Calculated properties

According to MACE-MPA-0 (machine-learned potential), Ge11Si (P3m1) has a ΔEf of 0.01 eV atom⁻¹.
At the r²SCAN+rVV10 level, WGeO4 (P213) shows a ΔEf of -1.89 eV atom⁻¹.
At the PBEsol level, YCdSn2 (Amm2) shows a ΔEf of -0.33 eV atom⁻¹.
At the rSCAN level, ordered Hg0.5Zn0.5S (P3m1, no. 156) shows a ΔEf of -0.59 eV atom⁻¹.
According to SevenNet-0 (machine-learned potential), AlHf6C7 (R-3m, no. 166) has a ΔEf of -0.80 eV atom⁻¹.
According to SCAN, PbHfSr2O6 (Pmm2, no. 25) (remark: doubtful: it includes the strain energy of another functional's geometry) has a ΔEf of -2.78 eV atom⁻¹.
At the PBE+D3(BJ) level, ZrTaS4 (P2/m, no. 10) shows a ΔEf of -1.41 eV atom⁻¹.
According to r2SCAN, argutite (GeO2) has a ΔEf of -1.86 eV atom⁻¹. In experiments on GeO2 (P42/mnm), the formation enthalpy is -2.0045 eV/atom (crII, 298.15 K).
According to r2SCAN, LiHgSi12 (P6/mmm) has a ΔEf of 0.54 eV atom⁻¹.
According to rev-vdW-DF2, Fe3Co5Pt8 (Amm2) (remark: doubtful: it includes the strain energy of another functional's geometry) has a ΔEf of -0.11 eV atom⁻¹.
According to rev-vdW-DF2, TiSn3S7Se (P3m1) has a ΔEf of -0.69 eV atom⁻¹.
According to PBE, Pb2RbCsCl6 (P4/mmm, no. 123) has a ΔEf of -1.66 eV atom⁻¹.
At the PET-OMAD-S (machine-learned potential) level, 1T'-TaTe2 (C2/m) (remark: doubtful: it includes the strain energy of another functional's geometry) shows a ΔEf of -0.37 eV atom⁻¹.
According to PBEsol, VMnAs2Br2 (Pm, no. 6) has a ΔEf of -0.31 eV atom⁻¹.
According to revTPSS, Pd2GeSi (Pmc21) (remark: doubtful: it includes the strain energy of another functional's geometry) has a ΔEf of -0.54 eV atom⁻¹.
At the PET-OMat-S (machine-learned potential) level, BiLiRb2Cl6 (P4/mmm, no. 123) shows a ΔEf of -1.68 eV atom⁻¹.